First-principles data

Within HSE06, a vacant O site near the interface of SiO$_{2}$ on both polar faces of Al$_{0.25}$Ga$_{0.75}$N (interface 1, a-SiO$_{2}$ on the metal face of Al$_{0.25}$Ga$_{0.75}$N(0001), 2.6 Å into the SiO$_{2}$, site coordinated by 2 Si) (remark: one site in one model; this method missed its lab check) is found to have an a$_{iso}$ (29Si, atom with the most spin, q = +1) of -267.4 MHz.
Within HSE06, a regular Si-Si bond with added H and OH near the interface of SiO2 on Si(001) (model 3) (1.6 angstroms inside the silicon from interface 1) (remark: one site in one model; its rebonding leaves an atom further out short of a bond; its depth differs with its charge; this method missed its lab check) is found to have an a$_{iso}$ (29Si, atom with the most spin, q = +1) of -215.5 MHz.
Within HSE06, a V_Si(H)_3 complex in the near-interface region of Si$_{2}$N$_{2}$O on Si(001) (3.5 angstroms inside the silicon from interface 1) (remark: one site in one model; this method missed its lab check) is found to have an a$_{iso}$ (29Si, atom with the most spin, q = 0) of -243.1 MHz.
a near-interface Si vacancy in HfO$_{2}$/Si(001) (8.5 Å into the Si from interface 2, the lower (001) face of Si against HfO2, at a site bonded to 4 Si) was studied in HSE06 (remark: one site in one model; this method missed its lab check), where its a$_{iso}$ (29Si, atom with the most spin, q = +1) equals -267.7 MHz.
an N vacancy plus H close to the interface between Si$_{3}$N$_{4}$ and a polar face of Al$_{0.25}$Ga$_{0.75}$N (1.4 Å from the N-face Al$_{0.25}$Ga$_{0.75}$N (000-1) interface (interface 2) into the amorphous Si$_{3}$N$_{4}$) was studied in HSE06 (remark: one site in one model; this method missed its lab check), where its a$_{iso}$ (29Si, atom with the most spin, q = +1) equals -609.2 MHz.
Within HSE06, a near-interfacial silicon vacancy in a SiO$_{2}$/Si$_{0.75}$Ge$_{0.25}$ heterostructure ((110) orientation, Si$_{0.75}$Ge$_{0.25}$ strained in plane to match silicon) (Si$_{0.75}$Ge$_{0.25}$ side of interface 2, d = 8.5 Å, NN = 1 Ge + 3 Si) (remark: one site in one model; this method missed its lab check) is found to have an a$_{iso}$ (29Si, atom with the most spin, q = +1) of -271.1 MHz.